Computed values

Crystal  Space group  Theory  Result
ZnAuSr  Pnma, orthorhombic  r²SCAN  modulus of the gold nuclear quadrupole coupling e²Qq/h 171 MHz; highest zero-field quadrupole resonance frequency of the Au nuclei 85.8 MHz
BaIrAl2  R3m  r²SCAN  modulus of the iridium nuclear quadrupole coupling e²Qq/h 566 MHz; highest zero-field quadrupole resonance frequency of the Ir nuclei 283 MHz
Pt$_2$MnHf  P4/mmm, tetragonal  r²SCAN  modulus of the manganese nuclear quadrupole coupling e²Qq/h 0.373 MHz; highest zero-field quadrupole resonance frequency of the Mn nuclei 0.112 MHz; zz component of the Pt electric-field-gradient tensor in its principal axis system -9.15 ×10²¹ V/m²; EFG asymmetry parameter η at the Pt site 0.47
AuNbB  Cmcm, orthorhombic  r²SCAN  modulus of the gold nuclear quadrupole coupling e²Qq/h 39.7 MHz; highest zero-field quadrupole resonance frequency of the Au nuclei 20.4 MHz; zz component of the B electric-field-gradient tensor in its principal axis system 0.50 ×10²¹ V/m²; EFG asymmetry parameter η at the B site 0.43; modulus of the boron nuclear quadrupole coupling e²Qq/h 0.487 MHz; highest zero-field quadrupole resonance frequency of the B nuclei 0.251 MHz
Bi$_4$AuNi  C2/c, monoclinic  r2SCAN+rVV10  modulus of the gold nuclear quadrupole coupling e²Qq/h 149 MHz; highest zero-field quadrupole resonance frequency of the Au nuclei 76.3 MHz
OsKONCl$_5$  P2$_1$/m, monoclinic  r2SCAN+rVV10  modulus of the osmium nuclear quadrupole coupling e²Qq/h 573 MHz; highest zero-field quadrupole resonance frequency of the Os nuclei 287 MHz
CaMg3Au4  P4/mmm  r²SCAN  modulus of the gold nuclear quadrupole coupling e²Qq/h 64.4 MHz; highest zero-field quadrupole resonance frequency of the Au nuclei 32.5 MHz
Al$_3$PdIr$_2$Hf$_3$  P$\bar{6}$2m, hexagonal  r²SCAN  modulus of the iridium nuclear quadrupole coupling e²Qq/h 897 MHz; highest zero-field quadrupole resonance frequency of the Ir nuclei 449 MHz
MoNaO$_2$  P2/c, monoclinic  r2SCAN+U  modulus of the molybdenum nuclear quadrupole coupling e²Qq/h 0.764 MHz; highest zero-field quadrupole resonance frequency of the Mo nuclei 0.211 MHz; zz component of the O electric-field-gradient tensor in its principal axis system -1.50 ×10²¹ V/m²; EFG asymmetry parameter η at the O site 0.24; modulus of the oxygen nuclear quadrupole coupling e²Qq/h 0.928 MHz; highest zero-field quadrupole resonance frequency of the O nuclei 0.275 MHz
ScAuSrS$_3$  P2$_1$/m, monoclinic  r²SCAN  modulus of the gold nuclear quadrupole coupling e²Qq/h 338 MHz; highest zero-field quadrupole resonance frequency of the Au nuclei 172 MHz
RuCoCa$_2$O$_6$  P$\bar{1}$, triclinic  r2SCAN+U  modulus of the cobalt nuclear quadrupole coupling e²Qq/h 148 MHz; highest zero-field quadrupole resonance frequency of the Co nuclei 31.7 MHz; zz component of the Ru electric-field-gradient tensor in its principal axis system 4.50 ×10²¹ V/m²; EFG asymmetry parameter η at the Ru site 0.39; modulus of the ruthenium nuclear quadrupole coupling e²Qq/h 50.1 MHz; highest zero-field quadrupole resonance frequency of the Ru nuclei 14.6 MHz
Ir$_4$HfScSi$_2$  Amm2, orthorhombic  r²SCAN  modulus of the hafnium nuclear quadrupole coupling e²Qq/h 486 MHz; highest zero-field quadrupole resonance frequency of the Hf nuclei 104 MHz
PdCu2Au  Pmmn  r²SCAN  modulus of the gold nuclear quadrupole coupling e²Qq/h 67.5 MHz; highest zero-field quadrupole resonance frequency of the Au nuclei 34.0 MHz
GaZn$_2$Au$_4$Sr$_2$  I4/mmm, tetragonal  r²SCAN  modulus of the gold nuclear quadrupole coupling e²Qq/h 358 MHz; highest zero-field quadrupole resonance frequency of the Au nuclei 179 MHz
RbAuS3  C2/c  r2SCAN+rVV10  modulus of the gold nuclear quadrupole coupling e²Qq/h 738 MHz; highest zero-field quadrupole resonance frequency of the Au nuclei 370 MHz
CuSrBa$_2$  Cmcm, orthorhombic  r2SCAN+rVV10  modulus of the strontium nuclear quadrupole coupling e²Qq/h 25.2 MHz; highest zero-field quadrupole resonance frequency of the Sr nuclei 4.11 MHz; zz component of the Cu electric-field-gradient tensor in its principal axis system -3.41 ×10²¹ V/m²; EFG asymmetry parameter η at the Cu site 0.87; modulus of the copper nuclear quadrupole coupling e²Qq/h 18.2 MHz; highest zero-field quadrupole resonance frequency of the Cu nuclei 10.2 MHz
ScIrSi3  I4mm  r²SCAN  modulus of the iridium nuclear quadrupole coupling e²Qq/h 172 MHz; highest zero-field quadrupole resonance frequency of the Ir nuclei 86.1 MHz
AuRbSe  Pmma, orthorhombic  r2SCAN+rVV10  modulus of the gold nuclear quadrupole coupling e²Qq/h 577 MHz; highest zero-field quadrupole resonance frequency of the Au nuclei 297 MHz
BiAuK$_2$  Cmcm, orthorhombic  r2SCAN+rVV10  modulus of the gold nuclear quadrupole coupling e²Qq/h 563 MHz; highest zero-field quadrupole resonance frequency of the Au nuclei 281 MHz
AuBa  Cmcm, orthorhombic  r²SCAN  modulus of the gold nuclear quadrupole coupling e²Qq/h 125 MHz; highest zero-field quadrupole resonance frequency of the Au nuclei 66.4 MHz
IrBaF$_6$  R$\bar{3}$, rhombohedral  r²SCAN  modulus of the iridium nuclear quadrupole coupling e²Qq/h 835 MHz; highest zero-field quadrupole resonance frequency of the Ir nuclei 418 MHz
OsHf$_2$H$_2$  I4/mmm, tetragonal  r²SCAN  modulus of the osmium nuclear quadrupole coupling e²Qq/h 215 MHz; highest zero-field quadrupole resonance frequency of the Os nuclei 108 MHz
AuCu$_4$  I4/m, tetragonal  r²SCAN  modulus of the gold nuclear quadrupole coupling e²Qq/h 39.4 MHz; highest zero-field quadrupole resonance frequency of the Au nuclei 19.7 MHz
AuCu$_4$La$_2$Si$_3$  P$\bar{4}$m2, tetragonal  r²SCAN  modulus of the gold nuclear quadrupole coupling e²Qq/h 346 MHz; highest zero-field quadrupole resonance frequency of the Au nuclei 173 MHz